Task: estimate the DFT-PBEsol result for TiSn5In2O2 (I4/mmm).
Answer: compression modulus 60 GPa

Q: What does PET-OMat-S (machine-learned potential) give for RbZnP (P-6m2)?
A: The compression modulus is 35 GPa.

Q: What does DFT-PBEsol give for Ta2WMoN4 (P3m1)?
A: The compression modulus is 375 GPa.

Q: What does DFT-PBEsol give for monoclinic MgZnSn₂As₄ (#7)?
A: The compression modulus is 55 GPa.

Task: estimate the DFT-PBEsol result for cubic MgZnTl₂F₆ (#225).
Answer: compression modulus 80 GPa

Q: What does DFT-PBEsol give for trigonal Pb₂CdSe₂Te (#164)?
A: The compression modulus is 55 GPa.

Q: What does PET-OMat-S (machine-learned potential) give for tetragonal Au₂AgZn (#123)?
A: The compression modulus is 111 GPa.

Task: estimate the DFT-PBEsol result for rhombohedral Cr₂MoFe (#166).
Answer: compression modulus 251 GPa

Task: estimate the DFT-PBEsol result for monoclinic KAuO₂ (#12).
Answer: compression modulus 52 GPa

Q: What does PET-OMat-S (machine-learned potential) give for rhombohedral ZrGe₄SiN₈ (#160)?
A: The compression modulus is 194 GPa.

Q: What does DFT-PBEsol give for tetragonal TiVRu₂ (#123)?
A: The compression modulus is 255 GPa.

Q: What does DFT-PBEsol give for rhombohedral Mg₆SeTe₅ (#146)?
A: The compression modulus is 38 GPa.

Q: What does PET-OMat-S (machine-learned potential) give for cubic Ba₂P (#225)?
A: The compression modulus is 28 GPa.

Q: What does SG4 give for tetragonal Fr₂RbH₃ (#139)?
A: The compression modulus is 9 GPa.

Task: estimate the DFT-HSE06 result for trigonal Y₂ZrN₃ (#164).
Answer: compression modulus 204 GPa

Task: estimate the MACE-MPA-0 (machine-learned potential) result for orthorhombic TiTa₂NbC₄ (#25).
Answer: compression modulus 333 GPa

Task: estimate the MACE-MPA-0+D3(BJ) (machine-learned potential) result for IrRh2P3I5Cl (Cm).
Answer: compression modulus 44 GPa

Q: What does DFT-PBEsol give for Ca5MgS6 (C2/m)?
A: The compression modulus is 64 GPa.

Q: What does PET-MAD-S 1.6 (machine-learned potential) give for cubic TaV₃C₄ (#221)?
A: The compression modulus is 248 GPa.

Experimentally, Ti (P63/mmc) has a bulk modulus of 107.7 GPa (293 K).
Q: What does DFT-PBEsol give for face-centered cubic Ti?
A: The compression modulus is 114 GPa.

Task: estimate the PET-OMAD-S (machine-learned potential) result for tetragonal InAlS₂ (#140).
Answer: compression modulus 36 GPa

Q: What does PET-OMat-S (machine-learned potential) give for orthorhombic Mn₂RuSi (#47)?
A: The compression modulus is 184 GPa.

Q: What does DFT-PBEsol give for trigonal Pt₉Al₂In (#164)?
A: The compression modulus is 245 GPa.

Q: What does DFT-PBEsol give for cubic CrMn₂Ni (#225) (remark: doubtful)?
A: The compression modulus is 180 GPa.

Task: estimate the N12 result for K2InH5 (P4/mmm).
Answer: compression modulus 17 GPa

Task: estimate the DFT-PBEsol result for tetragonal MoAl₂Cu (#123).
Answer: compression modulus 157 GPa

Task: estimate the DFT-HSE06 result for YZnCuSi2 (I-4m2).
Answer: compression modulus 103 GPa

Q: What does DFT-PBEsol give for Rh3Ge2 (P-3m1)?
A: The compression modulus is 201 GPa.

Q: What does PET-OMAD-S (machine-learned potential) give for tetragonal TiRuAl₆ (#123)?
A: The compression modulus is 114 GPa.

Task: estimate the DFT-PBEsol result for Ca2AuP (R3m).
Answer: compression modulus 42 GPa

Q: What does DFT-PBEsol give for orthorhombic YCuAg₃Zn₂ (#42)?
A: The compression modulus is 105 GPa.

Task: estimate the DFT-PBEsol result for monoclinic AlSn₃C₃N (#6).
Answer: compression modulus 145 GPa